Crystal	Symmetry	System	Theory	Cl–neighbour distance averaged over the 2 closest atoms [angstrom]
InCrFBrCl	Pmmm	3 + 3 superlattice	r²SCAN	2.596